Simulation summary

When the reaction Ru(cymene)(chd)* → Ru(cyclo[CH2CHCHCHCHCH])(cymene)* + H* on Ru(0001) (chd: 1,3-cyclohexadiene, cymene: p-cymene) is calculated with harmonic transition-state theory on RPBE//rev-vdW-DF2 (remark: the reactant is unbound in this method, so this means little), the log10 kf(200 °C) in s⁻¹ is 12.5, the log10 kf(300 °C) in s⁻¹ is 12.7 and the log10 kf(400 °C) in s⁻¹ is 12.8.
We ran harmonic transition-state theory on rev-vdW-DF2 on the reaction Mo(C6H6)* + O* → Mo* + cyclo[CH(O)CHCHCHCHCH]* on Mo(321) (remark: this method missed its lab check on barriers; the barrier may be far too high, as the path may not begin at the reactant's lowest pose; only an estimate, as no saddle converged) and found that its log10 of the forward rate constant in s⁻¹ at 200 °C, per site at unit coverages is -14.4, its log10 of the forward rate constant in s⁻¹ at 300 °C, per site at unit coverages is -9.5, its log10 of the forward rate constant in s⁻¹ at 400 °C, per site at unit coverages is -6.1 and its log10 of the backward rate constant in site⁻¹ s⁻¹ at 300 °C and unit coverages is 6.3.
When the reaction Rh(C2H4)2(Cp)* → Rh(C2H4)(Cp)* + C2H4* on Rh(111) precovered with 1.3 (Cp) per nm² (1.57 nm² cell) is calculated with harmonic transition-state theory on r²SCAN+rVV10//rev-vdW-DF2 (remark: the same calculation in rev-vdW-DF2 missed its lab check on clean surfaces' barriers; the slab's lower magnetic state isn't used; may be too fast, as any rise to the separated fragments isn't counted), the log10 kf(200 °C) in s⁻¹ is 2.6, the log10 kf(300 °C) in s⁻¹ is 4.7 and the log10 kf(400 °C) in s⁻¹ is 6.3.
When the reaction Ir(CH2CHCHCH2)(Cp)* → Ir(CH2CHCCH2)(Cp)* + H* on Ir(111) is calculated with harmonic transition-state theory on r²SCAN+rVV10//rev-vdW-DF2 (remark: the same calculation in rev-vdW-DF2 missed its lab check on barriers), the log10 kf(200 °C) in s⁻¹ is 11.8, the log10 kf(300 °C) in s⁻¹ is 12.1, the log10 kf(400 °C) in s⁻¹ is 12.4, the log10 of the backward rate constant in site⁻¹ s⁻¹ at 300 °C and unit coverages is -19.0 and the log10 of the reaction probability per gas-surface collision at 300 °C is 0.0.